DFT results

| compound | space group | theory | modulus of elasticity in shear [GPa] | tensile modulus [GPa] |
|---|---|---|---|---|
| trigonal Ti6Sb2O | P-3m1 | PBEsol | 34 | 95 |
| MgRu2Ir3 | P4/mmm | r2SCAN | 159 | 396 |
| WMoO6 | P-1 | r2SCAN+U | 41 | 92 |
| monoclinic MnCoP8 | C2/c | PBEsol | 113 | 272 |
| monoclinic BaLaLuTiO6 | Pc | r2SCAN | 77 | 200 |
| tetragonal LiCaO | P4/nmm | r2SCAN | 39 | 96 |
| monoclinic Na2Zn2SiS5 | P2_1 | r2SCAN | 17 | 46 |
| cubic Sr2TiTaO6 | Fm-3m | r2SCAN | 108 | 271 |
| Cu2CoAlO4 | P-3m1 | r2SCAN | 83 | 219 |
| tetragonal Cs2Cu5NiSe6 | P-4m2 | r2SCAN | 22 | 58 |
| Sc2Zn2O | Fd-3m | r2SCAN+rVV10 | 30 | 82 |
| Lu3Ga5O12 garnet | - | r2SCAN | 92 | 237 |
| half-Heusler LaPtBi | F-43m | r2SCAN | 35 | 93 |
| CsK2Ag3P2 | R-3m | r2SCAN+rVV10 | 16 | 40 |
| trigonal SnBi2 | P-3m1 | r2SCAN+rVV10 | 22 | 58 |
| HgTaO3 | P41212 | r2SCAN | 63 | 161 |
| Cu2GeO3 | P-1 | r2SCAN | 26 | 71 |
| hexagonal Ta2MoC3 | P6_3/mmc | r2SCAN | 202 | 507 |
| NaLi2Ca3Mg3SbAs2Te3 | P31m | r2SCAN | 27 | 67 |
| CuPt2O4 | I41/a | r2SCAN+U | 72 | 178 |
| SnGe3B12 | Imm2 | r2SCAN | 122 | 286 |
| FeSn2SbO8 | Cmmm | r2SCAN+U | 101 | 261 |
| tetragonal ordered SiSe1.2S0.8 | I-4 | r2SCAN | 7 | 17 |
| hexagonal ScOF | P-6m2 | r2SCAN | 42 | 114 |
| trigonal Ca9Sn3O2 | P-3m1 | r2SCAN | 43 | 100 |
| rhombohedral V6MnFe3 | R-3m | r2SCAN | 83 | 207 |
| Pd2Ga | Pnma | r2SCAN | 46 | 127 |
| hexagonal Zr2AlN | P6_3/mmc | r2SCAN | 104 | 254 |
| monoclinic ZrSe3 | P2_1/m | r2SCAN+rVV10 | 23 | 56 |
| orthorhombic Nd2BiO2 | Cmce | r2SCAN+rVV10 | 36 | 91 |
| rhombohedral Bi2SnS4 | R-3m | r2SCAN+rVV10 | 20 | 52 |
| triclinic K4CuIn5Se10 | P-1 | r2SCAN+rVV10 | 15 | 36 |